compound	system	theory	remark	result
an isolated pair of neutral V and Ru atoms	lowest electronic state found, relative to the separate atoms	scalar-relativistic Hartree-Fock	not checked against measurements	interaction energy at a separation of 0.6 Å 959.6 eV; interaction energy at a separation of 0.7 Å 531.9 eV; interaction energy at a separation of 0.8 Å 297.6 eV; interaction energy at a separation of 0.9 Å 172.3 eV; interaction energy at a separation of 1 Å 102.7 eV; interaction energy at a separation of 1.1 Å 62.21 eV
an isolated pair of neutral Ag and I atoms	lowest electronic state found, relative to the separate atoms	scalar-relativistic Hartree-Fock	not checked against measurements	interaction energy at a separation of 0.35 Å 9238.8 eV; interaction energy at a separation of 0.4 Å 6423.0 eV; interaction energy at a separation of 0.45 Å 4667.2 eV; interaction energy at a separation of 0.5 Å 3475.3 eV; interaction energy at a separation of 0.6 Å 1979.9 eV; interaction energy at a separation of 0.7 Å 1152.4 eV
an isolated pair of neutral H and Sr atoms	lowest electronic state found, relative to the separate atoms	scalar-relativistic PBE0	not checked against measurements	interaction energy at a separation of 0.25 Å 502.1 eV; interaction energy at a separation of 0.3 Å 344.1 eV; interaction energy at a separation of 0.35 Å 248.9 eV; interaction energy at a separation of 0.4 Å 186.1 eV; interaction energy at a separation of 0.45 Å 141.6 eV; interaction energy at a separation of 0.5 Å 108.8 eV
free pair of neutral neon and iridium atoms	lowest state found, E(AB) − E(A) − E(B)	scalar-relativistic MP2	not checked against measurements	interaction energy at a separation of 0.3 Å 4709.8 eV; interaction energy at a separation of 0.35 Å 3142.0 eV; interaction energy at a separation of 0.4 Å 2183.7 eV; interaction energy at a separation of 0.45 Å 1562.4 eV; interaction energy at a separation of 0.5 Å 1135.3 eV; interaction energy at a separation of 0.6 Å 616.7 eV
free pair of neutral helium and cadmium atoms	lowest state found, E(AB) − E(A) − E(B)	scalar-relativistic MP2	not checked against measurements	interaction energy at a separation of 0.07 Å 11192.7 eV; interaction energy at a separation of 0.1 Å 6494.6 eV; interaction energy at a separation of 0.125 Å 4480.1 eV; interaction energy at a separation of 0.15 Å 3254.5 eV; interaction energy at a separation of 0.2 Å 1926.9 eV; interaction energy at a separation of 0.25 Å 1253.4 eV
free pair of neutral neon and iron atoms	lowest state found, E(AB) − E(A) − E(B)	scalar-relativistic Hartree-Fock	not checked against measurements	interaction energy at a separation of 1.6 Å 3.690 eV; interaction energy at a separation of 1.8 Å 1.957 eV; interaction energy at a separation of 2 Å 1.188 eV; interaction energy at a separation of 2.2 Å 0.761 eV; interaction energy at a separation of 2.4 Å 0.499 eV; interaction energy at a separation of 2.6 Å 0.329 eV
free pair of neutral neon and chlorine atoms	lowest state found, E(AB) − E(A) − E(B)	scalar-relativistic LDA	not checked against measurements	interaction energy at a separation of 0.9 Å 55.17 eV; interaction energy at a separation of 1 Å 35.26 eV; interaction energy at a separation of 1.1 Å 23.49 eV; interaction energy at a separation of 1.2 Å 16.23 eV; interaction energy at a separation of 1.3 Å 11.40 eV; interaction energy at a separation of 1.4 Å 7.934 eV
free pair of neutral cesium and bismuth atoms	lowest state found, E(AB) − E(A) − E(B)	scalar-relativistic MP2	not checked against measurements; lacks spin-orbit coupling, which matters here	interaction energy at a separation of 1.2 Å 181.5 eV; interaction energy at a separation of 1.3 Å 125.0 eV; interaction energy at a separation of 1.4 Å 87.38 eV; interaction energy at a separation of 1.5 Å 61.61 eV; interaction energy at a separation of 1.6 Å 43.58 eV; interaction energy at a separation of 1.8 Å 21.72 eV